DFT results

r2SCAN meta-GGA run on m-phase HfO2(001) film between TiN(111) contacts, Hf atom (bonded to 4 O at 1.99 to 2.26 Å and 1 Ti at 3.10 Å; 2.5 Å into the monoclinic HfO2(001) from the electrode's outer plane) in a stack (remark: one small model of the interface) finished: net atomic charge of Hf from Bader analysis of the ground state = 1.51 e, screening charge (electrons gained) on the core-hole atom in bands within roughly 1 eV of EF = 0.53
transition-state theory on r2SCAN+rVV10 run on Ru(0001) (clean surface), reaction [C5H6O2]H* + Ta(NMe2)5 → [C5H6O2]Ta(NMe2)4* + HNMe2 (Ta(NMe2)5 = pentakis(dimethylamido)tantalum) at a full inhibitor layer of acetylacetone (enol) (bound by Hacac → C5H7O2* + ½ H2; 2.5 per nm²), 1.57 nm² cell, gas at 10 Pa (remark: not checked against measurements; from a constrained structure, not a true saddle; with estimated vibrations) finished: log10 of the net rate per site in s⁻¹ at 150 °C, for this reaction in the absence of competing ones = -5.7, log10 of the net rate per site in s⁻¹ at 250 °C, for this reaction in the absence of competing ones = -5.9, log10 of the net rate per site in s⁻¹ at 350 °C, for this reaction in the absence of competing ones = -6.0
r2SCAN+rVV10 run on isolated slab with 8 metal-atom layers built from bulk ferroelectric Pca21 Hf0.5Zr0.5O2 in the (011) orientation, polar axis c, Hf and Zr in alternate planes, with 1 H2O taken up on each face and 1 × (H⁺ taken off on the positive face and H⁺ added on the negative face) per 37 Å² cell (remark: not checked against measurements) finished: layer-averaged bond length for cation layer 1 (layer 1 at the positive polar face) = 2.083 Å, layer-averaged bond length for cation layer 2 (layer 1 at the positive polar face) = 2.134 Å, layer-averaged bond length for cation layer 3 (layer 1 at the positive polar face) = 2.143 Å, layer-averaged bond length for cation layer 4 (layer 1 at the positive polar face) = 2.140 Å, layer-averaged bond length for cation layer 5 (layer 1 at the positive polar face) = 2.139 Å, layer-averaged bond length for cation layer 6 (layer 1 at the positive polar face) = 2.137 Å
r2SCAN+rVV10 run on Mo(NtBu)2(NMe2)2 adsorbed on hydroxylated α-Al2O3(0001), with 15.3 bridging OH per nm², coverage 0.73 per nm², intact finished: shortest intermolecular-type (nonbonded) H···H distance, adsorbed species to surface = 2.07 Å, largest adsorption-induced change in C-H bond length = 0.012 Å
HSE06 hybrid DFT run on Gd–Ga co-doped polar o-phase ZrO2 (Pca2_1) with Gd on 6.25% and Ga on 6.25% of cation sites, compensated by vacancies on 3.12% of O sites, stress-free, one quasi-random Zr28Gd2Ga2O62 cell (remark: not checked against measurements) finished: ⟨ε∞⟩ = 4.52
PBEsol ΔSCF on r2SCAN geometries run on tetragonal rutile SnO2, (Nb_Sn–N_O) defect complex, charge 0, atom: Sn with 5 O at 2.05 to 2.08 Å and 1 N at 2.08 Å, 2.1 Å from the defect (remark: such values missed their lab check, which had only other elements) finished: ΔBE(Sn 3d) vs. defect-free bulk = -0.20 eV
PBEsol ΔSCF on r2SCAN+rVV10 geometries run on OH-terminated amorphous InGaZnO4 (6.9 OH nm⁻²), surface In atom (bonded to 4 O, and to C of the adsorbate; 1.3 Å below the adsorbate-free surface's top heavy atom) beside intact adsorbed MgCp2, coverage 0.86 per nm² (remark: its lab check passed, but had no case like this; one small patch, and a learned potential made the glass; the surface is metastable, as it has a lower form; partly dissociated, with a bond stretched by over 18%; its calibration, in a metal, may not carry over; a bond of the surface opens) finished: In 3d5/2 binding energy (referenced to the vacuum level of the adsorbate-free surface, calibrated to one measured line) = 449.22 eV
DFT (PBEsol) run on clean Si(111)-2×2 with adatoms, band of the symmetric C-H stretch of CH3 bonded to Si (one mode per cell) at the reacting site after the step SiH3CH3(g) → SiH2CH3* + H* (at an adatom and the nearest rest atom (bare Si and bare Si)), 1.5 nm² cell (remark: not checked against measurements; the product may have lower forms; rough, from few k-points) finished: IR intensity per cell summed over both in-plane directions = 1.8 km/mol
B3LYP-D4/C-PCM run on intermediate in the aqueous cleavage of the B-O bond of [B(OH)3-OSiH3]⁻ (a cluster model of borosilicate glass) by HF with H3O⁺, 3 further explicit waters, etchant at 1 mol/L, its parts already together, dissociative path; at this point: with the bond broken and nothing in its place finished: interatomic distance r(B-O) for the bond to the departing group = 3.514 Å
rev-vdW-DF2 run on CH2C(CH)CH adsorbed on the Si-terminated (10-11) surface of hexagonal MoSi2 finished: closest C(ads)–Si(surf) contact = 1.87 Å, closest C(ads)–Mo(surf) contact = 2.34 Å, max. C-H bond length (adsorbate) = 1.10 Å, longest C–C bond in the adsorbed species = 1.52 Å
r2SCAN+rVV10 run on unsupported 5-cation-layer HfO2 (111) slab cleaved from the monoclinic P21/c phase, bare (remark: not checked against measurements) finished: average bond length d_avg of surface O coordinated to 2 metal atoms = 1.99 Å, mean Bader charge of 2-coordinate oxygen at the surface = -1.26 e, average bond length d_avg of surface O coordinated to 3 metal atoms = 2.14 Å, mean Bader charge of 3-coordinate oxygen at the surface = -1.33 e, average bond length d_avg of surface O coordinated to 4 metal atoms = 2.20 Å, mean Bader charge of 4-coordinate oxygen at the surface = -1.34 e
RPBE//rev-vdW-DF2 run on SiCl2OH* → SiClOH* + Cl* step on ruthenium/silicon-terminated CsCl-type RuSi(110) finished: activation energy from the adsorbed reactant = 0.67 eV